DFT results

Task: estimate the PET-OMAD-S+D3(BJ) (machine-learned potential) result for CsRbSe (No. 129).
Answer: volume 42 Å³ per atom

Task: estimate the PET-MAD-S 1.6 (machine-learned potential) result for Pt2SiSn (No. 31).
Answer: volume 17 Å³ per atom

Task: estimate the PET-MAD-S 1.6 (machine-learned potential) result for In3N4Zr (No. 221).
Answer: volume 13 Å³ per atom

Task: estimate the GGA-PBEsol result for BaO6PbSrTi (No. 8).
Answer: volume 14 Å³ per atom